GaN [P6_3mc], Sc substituting for Ga at an a-type threading edge dislocation (TED), Burgers vector 1/3⟨11-20⟩, line along [0001], glide plane (1-100), core structure: 8 ring, one defect per 10.4 Å of line by r²SCAN -> dNN(Sc), bulk, q = 0 2.06 Å, Löwdin charge of Sc in the bulk, charge state 0 1.21 e, V_rel in bulk (charge state 0) 5.7 Å^3